Computed values

1. diamond cubic Si, B substitutional adjacent to interstitial O, charge -1, atom: O with 2 Si at 1.61 to 1.62 Å, part of the defect: PBEsol ΔSCF on r²SCAN geometries (remark: such values missed their lab check; one k-point can split like atoms by about 0.3 eV) O 1s core-level binding energy shift relative to interstitial O in charge state 0 -0.36 eV
2. silylated SiO2 (α-cristobalite, (101) face) with 2.4 –OSi(CH₃)₃ and 2.4 residual OH per nm², O atom (bonded to O and Si of the surface; accepting an H bond from O) of adsorbed atomic O, coverage 0.61 per nm²: r²SCAN ΔSCF on r²SCAN+rVV10 geometries (remark: not checked against measurements; one of several forms of this termination; at best metastable, as a reacted form is lower; a bond of the surface opens; less sure, as electrons probably drifted into a level that the hole pulls down) O 1s XPS peak shift in binding energy, referenced to O with 2 bonded H neighbours in H2O vapour -1.59 eV, final-state relaxation contribution to the O 1s chemical shift from oxygen bonded to 2 hydrogen atoms in the free H2O molecule -3.22 eV
3. Si(001)–Si4O5N2 interface, added O atom (bonded to 2 Si at 1.61 to 1.64 Å with an angle of 147°; 0.9 Å into the Si from the interface) at interstitial O (charge 0; 0.9 Å into the Si from the interface) in a stack: HSE06 ΔSCF (remark: atoms' shifts narrowly missed their lab check; one small model of the interface; includes this model's interface dipole) core-level shift (CLS) of O 1s from its mean binding energy inside the pristine (defect-free) amorphous Si4O5N2 -1.09 eV
4. hydroxylated (-111) face of monoclinic-phase HfO2 bearing 2.3 terminal and 2.3 bridging OH groups per square nanometer, O atom (in C4H13HfN2O; bonded to H and Hf) of the adsorbed product of the step O-Hf(NMe2)3* + H2O → O-Hf(NMe2)2(OH)* + HNMe2 (earlier: Hf(NMe2)4 binds at O-H and loses NMe2 as HNMe2), coverage 0.76 per nm²: r²SCAN ΔSCF on r²SCAN+rVV10 geometries (remark: not checked against measurements; the product may have lower forms) O 1s XPS peak shift in binding energy, referenced to O with 2 bonded H neighbours in H2O vapour -3.19 eV, initial-state component of the O 1s binding energy shift with respect to O coordinated by 2 H atoms in gaseous H2O -0.23 eV, final-state relaxation contribution to the O 1s chemical shift from oxygen bonded to 2 hydrogen atoms in the free H2O molecule -2.96 eV